First-principles data

Sc4CoNi2Pd in #166; DFT (r2SCAN); Néel transition temperature 365 K; mean-field estimate of the ordering temperature 405 K; Curie-Weiss temperature θCW -41 K; total magnon bandwidth W_mag 221 meV
Cs3Er3US8 in #166; r2SCAN+rVV10 (remark: 4f levels left out); formation energy with SOC -2.102 eV atom⁻¹
Ti3VRu2 in #123; r2SCAN + spin-orbit coupling; magnetocrystalline anisotropy constant 0.12 MJ/m³; magnetocrystalline energy 0.067 meV per magnetic atom
Y2FeCo in #160; r2SCAN + spin-orbit coupling; μ_orb of Fe (spins ∥ c) 0.027 μB; μ_orb of Co (spins ∥ c) 0.019 μB; orbital magnetic moment of iron with spins along the a axis 0.038 μB
2-MnP4; GW (G₀W₀@r2SCAN); calculated VBM–CBM gap 0.78 eV; vs lab value: MnP4 (monoclinic 8-layer (8L), C2/c): band gap 0.28 eV (single crystal, thermal gap, twice the resistivity activation energy, resistivity vs temperature)
SrMg5Au2 in #71; DFT (r2SCAN); Au-site Vzz -6.33 ×10²¹ V/m²; ηQ(Au) 0.23
Cu2ZnSnSe4 in #121; HSE06 + spin-orbit coupling; intrinsic σ/τ along the a axis at 300 K 1.7e-05 ×10¹⁸ per Ω m s; intrinsic σ/τ along the a axis at 600 K 0.013 ×10¹⁸ per Ω m s; intrinsic σ/τ along the a axis at 900 K 0.15 ×10¹⁸ per Ω m s; undoped electrical conductivity over relaxation time along the c axis at 300 K 1.7e-05 ×10¹⁸ per Ω m s; undoped electrical conductivity over relaxation time along the c axis at 600 K 0.013 ×10¹⁸ per Ω m s; undoped electrical conductivity over relaxation time along the c axis at 900 K 0.15 ×10¹⁸ per Ω m s
Ti2NbPt3 in Imma; DFT (r2SCAN); ηQ(Nb) 0.19
perovskite KMgF3 in Pm-3m, S on F's site; r2SCAN with HSE06 band edges (remark: further charges may be stable); (3+/2+) triple donor level above the valence band 1.55 eV
Na3AsS3 in #198, sodium-site gadolinium, Wyckoff site 4a, (x, y, z) = (0.82, 0.82, 0.82), atomic chemical potentials minimizing the defect formation energy; r2SCAN with HSE06 band edges (remark: further charges may be stable); defect formation energy at mid-gap 2.15 eV
Cu2AsCl6 in #15; DFT (r2SCAN); stiffness constant D in the magnon dispersion E = Dq² 180 meV Å²; A_exch 0.34 pJ/m
LaCeAg2O2Se2 in #99; hybrid DFT (HSE06); calculated lowest direct bandgap 2.16 eV
Cu2Ga2Te3Se in #5; GW (G₀W₀@r2SCAN); calculated VBM–CBM gap 1.35 eV
PdAuGa2 in #12, 197Au Mössbauer spectrum; DFT (r2SCAN); Au quadrupole splitting -3.66 mm/s; Au-site Vzz -31.9 ×10²¹ V/m²; ηQ(Au) 0.72
Zn(0001) on a N-terminated Ta2N(−12−11) substrate; r2SCAN+rVV10; metal–substrate work of adhesion Wa (not exceeding 2σ_metal) 1.41 J/m^2
C15H14CuIN6O2 in #2; r2SCAN+rVV10 shifted to the HSE06 gap; direct-transition absorption onset at α = 10 × 10⁴ cm⁻¹ 4.70 eV
Au2SeBr6 in #15, 197Au Mössbauer spectrum; r2SCAN+rVV10; Au quadrupole splitting -3.24 mm/s; Au-site Vzz -30.2 ×10²¹ V/m²; ηQ(Au) 0.27
tetragonal perovskite BaTiO3, titanium-site ruthenium; hybrid DFT (HSE06) (remark: By its imaginary polar vibration the perfect crystal would distort at 0 K, and these numbers are for the undistorted form); ZPL energy for electron capture by the +1 charge state 1.73 eV; reorganization energy for electron capture by the q = +1 defect 0.91 eV; average phonon energy for electron capture in charge state +1 74 meV; lower-bound Huang-Rhys factor for capture of an electron by the defect with charge +1 12.3; classical barrier for nonradiative electron capture in the +1 charge state 0.19 eV; PL peak position for radiative electron capture by the +1 charge state 0.82 eV
ZnFe4F12 in #12; r2SCAN+U shifted to the HSE06 gap; direct-transition absorption onset at α = 10 × 10⁴ cm⁻¹ 4.48 eV
YCu2ScO2Se2 in #99; HSE06 + spin-orbit coupling; intrinsic σ/τ along the a axis at 900 K 2.4e-05 ×10¹⁸ per Ω m s; undoped electrical conductivity over relaxation time along the c axis at 900 K 1.8e-05 ×10¹⁸ per Ω m s
CaZnGe in P-6m2, electrons; r2SCAN + spin-orbit coupling (remark: The undoped crystal's own electrons and holes change the coefficient by 10 μV/K or more up to 10²¹ per cm³ at 300 K, up to 10²¹ at 600 K and up to 10²¹ at 900 K, and the second set's often at heavier doping and lower temperature too. Those values, of which some even have their sign reversed, hang on the overlap, and on giving electrons and holes the same relaxation time. r2SCAN can close a real gap. HSE06 gives these bands no gap); thermoelectric power (TEP) at 300 K with doping of 1e+21 per cubic centimetre -6 μV/K
Fe5Co6Rh in #65; r2SCAN + spin-orbit coupling; orbital magnetic moment of rhodium with spins along the a axis 0.098 μB; μ_orb of Rh (spins ∥ c) 0.083 μB
Fr3BiF7 in #8; DFT (r2SCAN); electron effective mass 6.20 mₑ
ZrSSe on PdSe2; r2SCAN+rVV10; interfacial dipole shift 0.078 eV
Cr3GaN in #115; r2SCAN + spin-orbit coupling; magnetocrystalline anisotropy constant 0.19 MJ/m³; magnetocrystalline energy 0.024 meV per magnetic atom
SrTaO2N in #9; DFT (r2SCAN); polaron effective mass m*p (electron) 0.81 mₑ; hole effective mass including the polaron correction 2.2 mₑ
tilasite (CaMg(AsO4)F), arsenic-site molybdenum; hybrid DFT (HSE06); (0/-) acceptor level below the conduction band 0.90 eV
TaVO5 in #14, tantalum-site cobalt, 4e site at (0.06, 0.25, 0.36), most favorable growth conditions for the defect; r2SCAN with HSE06 band edges; formation energy (charge +2, Fermi level at VBM) 1.21 eV
LaC2IO6 in #15, at T = 300 K; DFT (r2SCAN); lattice thermal conductivity along the a axis 3.2 W/m-K; lattice contribution to the b-axis thermal conductivity 2.6 W/m-K; κph ∥ c 4.4 W/m-K
film of a-Sc0.9Al0.1O1.5 on Ge; DFT (r2SCAN) (remark: a learned potential made the glass; this method failed its lab check); dielectric film density 3.614 g/cm³; high-frequency dielectric constant of the insulator 4.056
RuGe in #221; DFT (r2SCAN); energy of the lowest-lying plasmon 20.62 eV
Ba2Ir2In in #71; DFT (r2SCAN); Ir-site Vzz -12.0 ×10²¹ V/m²; ηQ(Ir) 0.87